Calculated properties

- SiH$_{3}$OC(CF$_{3}$)(CHC(CF$_{3}$)(O))* → SiH$_{2}$OC(CF$_{3}$)(CHC(CF$_{3}$)(O))* + H* on Ir(111): harmonic transition-state theory on rev-vdW-DF2 (remark: this method missed its lab check on barriers; a pose with a barely broken bond is lower; the path may rise further; it probably has a faster way to split; only an estimate, as no saddle converged) log10(k$_{rev}$/s⁻¹) at 300 °C, per site at unit coverages -14.1
- SiClI$_{3}$_ad → SiClI$_{2}$_ad + I_ad on δ-Ni$_{2}$Si (100) (Ni-terminated, axes b < a < c): harmonic transition-state theory on RPBE//rev-vdW-DF2 (remark: a bond is so stretched that an adsorbate may be little more than its pieces; the saddle has no imaginary mode on a rigid slab; the barrier may be too low, as DFT didn't follow the whole path; the saddle is mainly another motion than the bond's breaking) log10(k$_{rev}$/s⁻¹) at 300 °C, per site at unit coverages -4.4
- splitting of surface-bound Si$_{3}$H$_{8}$ into surface-bound SiH$_{3}$SiH$_{2}$SiH$_{2}$ and one hydrogen adatom on the silicon/titanium-terminated (131) face of C54 TiSi$_{2}$ (a-axis shortest, c-axis longest): harmonic transition-state theory on rev-vdW-DF2 (remark: this method missed its lab check on barriers; a bond is so stretched that an adsorbate may be little more than its pieces; it probably has a faster way to split) log10(k$_{rev}$/s⁻¹) at 300 °C, per site at unit coverages 7.3
- dissociation of adsorbed SiH$_{3}$I into adsorbed SiH$_{3}$ and I on the Si/Ti-terminated Ti$_{5}$Si$_{3}$(0001) surface: harmonic transition-state theory on r²SCAN+rVV10//rev-vdW-DF2 (remark: the same calculation in rev-vdW-DF2 missed its lab check on barriers; run without spin, with rev-vdW-DF2's change with spin added; the program warned about an electronic state; it probably has a faster way to split) log10(k$_{rev}$/s⁻¹) at 300 °C, per site at unit coverages -6.1, log10 γ at 300 °C, γ = reaction probability per gas-surface collision 0.0